Computed values

According to r2SCAN meta-GGA, MgSiO₃ (space group Imm2) has an a of 2.795 Å, a unit-cell parameter b of 10.55 Å and a lattice parameter c of 5.821 Å.
According to DFT (PBEsol), the Co_Fe defect in Hf₂Fe₂Zn (space group P4/mbm) (1/12 substitution) has an a of 6.365 Å, a lattice parameter c of 3.736 Å, a mean dopant–nearest-neighbour distance of 2.185 Å and a lattice volume change on a per-atom basis of -0.126 %.
According to r2SCAN meta-GGA, the Te_Se defect (site 3 of 5) in ordered Cd₀.₆Hg₀.₄Se (space group Cm) (1/15 substitution) has an a of 14.48 Å, a unit-cell parameter b of 4.375 Å, a lattice parameter c of 10.70 Å, an average nearest-neighbor distance at the 4-coordinate dopant site of 2.807 Å and a lattice volume change on a per-atom basis of 1.330 %.
At the DFT (PBEsol) level, D0c Pt₃Al shows an a of 5.455 Å and a lattice parameter c of 7.826 Å.